{"formula": "tetragonal Ti2MoAl", "sg": "P4/mmm", "xc": "DFT-r2SCAN", "enthalpy of formation [eV atom⁻¹]": -0.36}
{"formula": "monoclinic Ag5H2F12", "sg": "P2_1/c", "xc": "DFT-r2SCAN", "calculated smallest direct gap [eV]": 0.81}
{"formula": "monoclinic VMn3B4", "sg": "Pm", "xc": "DFT-r2SCAN", "magnetic moment per atom [μ_B/atom]": 0.81}
{"formula": "Ni(NH3)2Br2", "sg": "Imm2", "xc": "r2SCAN+rVV10", "calculated smallest direct gap [eV]": 2.38}
{"formula": "trigonal AgScP2Se6", "sg": "P-31c", "xc": "r2SCAN+rVV10", "calculated smallest direct gap [eV]": 1.80}
{"formula": "CsMoCl4", "sg": "P4/mmm", "case": "transition: Néel", "xc": "r2SCAN+U+rVV10 fit to orders, mean field", "T_N^MF (total-energy mapping) [K]": 319}
{"formula": "hexagonal Mn2Ni3Ga3", "sg": "P6_3/mcm", "xc": "DFT-r2SCAN", "density [g/cm3]": 7.70, "decomposition energy ΔE_d (compound minus competing phases) [meV atom⁻¹]": 133, "cohesive energy [eV atom⁻¹]": 3.87, "total density of states (TDOS) at E_F [per eV per atom]": 0.38}
{"formula": "BaCuInF7", "sg": "C2/c", "xc": "DFT-r2SCAN", "calculated smallest direct gap [eV]": 2.21}
{"formula": "tetragonal Na2AgCl3", "sg": "I4/mmm", "xc": "DFT-r2SCAN", "bulk modulus B_0 [GPa]": 34}
{"formula": "tetragonal LaCuOSe", "sg": "P4/nmm", "xc": "DFT-PBE", "magnetic moment per atom [μ_B/atom]": 0.00}
{"formula": "tetragonal BaCO3", "sg": "P4_12_12", "xc": "G₀W₀@r2SCAN", "calculated difference between the direct and fundamental G0W0 band gaps without excitonic effects [eV]": 0.02}
{"formula": "tetragonal LaSmSb", "sg": "I4/mmm", "xc": "the free ion's multiplets", "theoretical free-ion effective moment per f ion at 300 K [μB]": 1.6}
{"formula": "rhombohedral PbSnSe2", "sg": "R3m", "xc": "r2SCAN+rVV10", "magnetic moment per atom [μ_B/atom]": 0.00}
{"formula": "tetragonal Na3PSe4", "sg": "P-42_1c", "xc": "DFT-r2SCAN", "density [g/cm3]": 3.52, "decomposition energy ΔE_d (compound minus competing phases) [meV atom⁻¹]": -23, "cohesive energy [eV atom⁻¹]": 3.00}
{"formula": "orthorhombic ScFe2Sn2", "sg": "Pbcm", "xc": "DFT-PBE", "site magnetic moment (max.) [μB]": 2.25, "magnetisation μ_0M [T]": 0.00, "energetic preference for ferromagnetism over the lowest-lying alternative ordering [meV per magnetic atom]": -79}
{"formula": "hexagonal CsNbCl6", "sg": "P6_322", "xc": "DFT-PBE", "magnetic moment per atom [μ_B/atom]": 0.00}
{"formula": "tetragonal Rb2PtI4Cl2", "sg": "I4/mmm", "xc": "r2SCAN+rVV10", "average volume per atom [Å3/atom]": 35.1}
{"formula": "rhombohedral RbLi3TiS4", "sg": "R3m", "xc": "r2SCANh", "magnetic moment per atom [μ_B/atom]": 0.00}
{"formula": "Cs2NaCrP2", "sg": "Ibam", "xc": "r2SCAN+rVV10", "density [g/cm3]": 3.94, "cohesive energy [eV atom⁻¹]": 2.76, "total density of states (TDOS) at E_F [per eV per atom]": 0.273}
{"formula": "monoclinic Rb5BiCrO3", "sg": "P2_1/m", "xc": "DFT-r2SCAN", "enthalpy of formation [eV atom⁻¹]": -1.34}
{"formula": "monoclinic Rb4CO2(C2O4)2", "sg": "P2/m", "case": "gap: HSE06, wavelength: 589, thickness: 500", "xc": "r2SCAN with independent particles and HSE06's gap", "high-frequency dielectric constant ε_∞ in the independent-particle approximation": 2.40}
{"formula": "trigonal Ca2PbI6", "sg": "P-31m", "xc": "r2SCAN+rVV10", "density [g/cm3]": 4.72, "decomposition energy ΔE_d (compound minus competing phases) [meV atom⁻¹]": -1, "cohesive energy [eV atom⁻¹]": 3.28}
{"formula": "monoclinic TlPO2F2", "sg": "P2_1/m", "xc": "rev-vdW-DF2", "average volume per atom [Å3/atom]": 17.7}
{"formula": "trigonal NiTiF6", "sg": "P-31c", "xc": "r2SCAN+U", "enthalpy of formation [eV atom⁻¹]": -3.14}